Simulation summary

When ScCu2Zn in P63/mmc is calculated with r2SCAN, the Drude plasma energy ħΩ_p is 5.09 eV, the square root of the mean-square Fermi velocity is 4.82 ×10⁵ m/s, the product of electrical resistivity ρ and carrier mean free path λ is 10.4 ×10⁻¹⁶ Ω m², the lowest plasma frequency ω_p is 4.14 eV, the maximum plasma frequency is 5.51 eV and the ρ_0λ along the best axis is 9.44 ×10⁻¹⁶ Ω m². We ran HSE06 on NaSe2 in #122 and found that its calculated E_g^dir is 2.10 eV and its calculated band gap including spin-orbit coupling is 2.01 eV. We ran HSE06 on K3Pb2NpTe6 in C2/m and found that its calculated band gap E_g is 0.0 eV. We ran r2SCAN on Ti4WRu5 in #123 and found that its ΔE_f is -0.6 eV/atom. We ran r2SCAN on TiW in #65 and found that its ρ × λ (worst axis) is 12.4 ×10⁻¹⁶ Ω m². When Y6CoPt2 in #14 is calculated with r2SCAN, the mean Bader basin volume V_Bader of Y is 21.0 Å³, the mean Bader basin volume V_Bader of Co is 28.3 Å³ and the mean Bader basin volume V_Bader of Pt is 39.6 Å³. We ran r2SCAN on Pb10ZnCr6Si2O32F2 in #2 and found that its zz component of the F electric-field-gradient tensor in its principal axis system is -6.08 ×10²¹ V/m² and its η of the EFG at F is 0.23. We ran r2SCAN on LaAg4Ga8 in #139 and found that its optical reflectivity R at 450 nm is 69 %, its optical reflectivity R at 550 nm is 70 %, its optical reflectivity R at 633 nm is 73 % and its optical reflectivity R at 650 nm is 73 %. When CaYMg in #129 is calculated with r2SCAN, the d ln M/d ln V is 2.60 and the B is 27.6 GPa. We ran r2SCAN on ZrIrSn in #216 and found that its ⟨q_Bader⟩(Zr) is 1.73 e, its ⟨q_Bader⟩(Ir) is -1.91 e and its ⟨q_Bader⟩(Sn) is 0.19 e. When La4Cd3Tl in #166 is calculated with r2SCAN, the Tl 6s electron count per atom (filled states) is 1.4, the occupied Tl 6s band centre relative to E_F is -6.65 eV, the Tl 6p electron count per atom (filled states) is 2.3 and the occupied Tl 6p band centre relative to E_F is -1.29 eV. We ran r2SCAN on NbVO5 in Pnma and found that its bulk modulus is 115 GPa.